Crystal  Space group  Theory  Result
LiTi4N4  I4/m  r2SCAN meta-GGA  root-mean-square Fermi velocity 4.78 10⁵ m/s; plasma frequency along a 3.58 eV; plasma frequency along b 3.58 eV; plasma frequency along c 5.82 eV
WTi3C4  R-3m, #166  r2SCAN meta-GGA  root-mean-square Fermi velocity 5.76 10⁵ m/s; plasma frequency along a 4.36 eV; plasma frequency along b 4.36 eV; plasma frequency along c 4.39 eV
Y2IrGa3  Cm  r2SCAN meta-GGA  root-mean-square Fermi velocity 4.40 10⁵ m/s; plasma frequency along a 3.35 eV; plasma frequency along b 4.74 eV; plasma frequency along c 3.25 eV
AlW3  Pm-3n, #223  r2SCAN meta-GGA  root-mean-square Fermi velocity 5.72 10⁵ m/s; plasma frequency along a 4.64 eV; plasma frequency along b 4.64 eV; plasma frequency along c 4.64 eV
Zn3TcZr4  P4/mmm, #123  r2SCAN meta-GGA  root-mean-square Fermi velocity 3.66 10⁵ m/s; plasma frequency along a 3.33 eV; plasma frequency along b 3.33 eV; plasma frequency along c 1.92 eV
BiSn2Ba  Cm, #8  r2SCAN meta-GGA  root-mean-square Fermi velocity 4.88 10⁵ m/s
Bi3MgO7  Pnma  r2SCAN meta-GGA  root-mean-square Fermi velocity 1.96 10⁵ m/s; plasma frequency along a 0.83 eV; plasma frequency along b 2.56 eV; plasma frequency along c 1.02 eV
InY3N  Pm-3m, #221  r2SCAN meta-GGA  root-mean-square Fermi velocity 4.61 10⁵ m/s; plasma frequency along a 3.13 eV; plasma frequency along b 3.13 eV; plasma frequency along c 3.13 eV
Ac4GeSe3  R-3m, #166  r2SCAN meta-GGA  root-mean-square Fermi velocity 6.31 10⁵ m/s; plasma frequency along a 3.14 eV; plasma frequency along b 3.14 eV; plasma frequency along c 2.86 eV
Ti2TaGe2  P4/mbm  r2SCAN meta-GGA  root-mean-square Fermi velocity 3.97 10⁵ m/s; plasma frequency along a 3.07 eV; plasma frequency along b 3.07 eV; plasma frequency along c 3.81 eV
W2GaC  P63/mmc  r2SCAN meta-GGA  root-mean-square Fermi velocity 6.07 10⁵ m/s; plasma frequency along a 6.61 eV; plasma frequency along b 6.61 eV; plasma frequency along c 4.34 eV
Hf3Rh  Cmcm  r2SCAN meta-GGA  root-mean-square Fermi velocity 2.21 10⁵ m/s; plasma frequency along a 3.26 eV; plasma frequency along b 2.47 eV; plasma frequency along c 2.57 eV
ThSi2-type BaGe2  I41/amd, #141  r2SCAN meta-GGA  root-mean-square Fermi velocity 4.60 10⁵ m/s; plasma frequency along a 2.94 eV; plasma frequency along b 2.94 eV; plasma frequency along c 2.28 eV
LuCu4In  F-43m  r2SCAN meta-GGA  root-mean-square Fermi velocity 5.11 10⁵ m/s; plasma frequency along a 2.01 eV; plasma frequency along b 2.01 eV; plasma frequency along c 2.01 eV
InPtY4  F-43m, #216  r2SCAN meta-GGA  root-mean-square Fermi velocity 1.57 10⁵ m/s; plasma frequency along a 1.46 eV; plasma frequency along b 1.46 eV; plasma frequency along c 1.46 eV
IrNiB  P21/m, #11  r2SCAN meta-GGA  root-mean-square Fermi velocity 4.86 10⁵ m/s; plasma frequency along a 4.35 eV; plasma frequency along b 6.82 eV; plasma frequency along c 5.08 eV
CuLiGe  P-6m2, #187  r2SCAN meta-GGA  root-mean-square Fermi velocity 9.79 10⁵ m/s; plasma frequency along a 6.32 eV; plasma frequency along b 6.32 eV; plasma frequency along c 7.74 eV
L10 MnPd  P4/mmm  r2SCAN meta-GGA  root-mean-square Fermi velocity 6.16 10⁵ m/s; plasma frequency along a 2.90 eV; plasma frequency along b 2.90 eV; plasma frequency along c 2.53 eV
L12 Ni3Ge  Pm-3m, #221  r2SCAN meta-GGA  root-mean-square Fermi velocity 1.63 10⁵ m/s; plasma frequency along a 1.91 eV; plasma frequency along b 1.91 eV; plasma frequency along c 1.91 eV
TaTi3C4  Pm-3m, #221  r2SCAN meta-GGA  root-mean-square Fermi velocity 7.15 10⁵ m/s; plasma frequency along a 5.22 eV; plasma frequency along b 5.22 eV; plasma frequency along c 5.22 eV
Ta3SiN4  Pm-3m  r2SCAN meta-GGA  root-mean-square Fermi velocity 9.60 10⁵ m/s; plasma frequency along a 8.95 eV; plasma frequency along b 8.95 eV; plasma frequency along c 8.95 eV
Sc2SbTe  P63/mmc, #194  r2SCAN meta-GGA  root-mean-square Fermi velocity 3.88 10⁵ m/s; plasma frequency along a 3.59 eV; plasma frequency along b 3.59 eV; plasma frequency along c 2.01 eV
delta′-NbN  P63/mmc  r2SCAN meta-GGA  root-mean-square Fermi velocity 4.76 10⁵ m/s; plasma frequency along a 2.92 eV; plasma frequency along b 2.92 eV; plasma frequency along c 3.42 eV
Ag2MgCa6  Immm, #71  r2SCAN meta-GGA  root-mean-square Fermi velocity 3.27 10⁵ m/s; plasma frequency along a 2.44 eV; plasma frequency along b 3.12 eV; plasma frequency along c 2.71 eV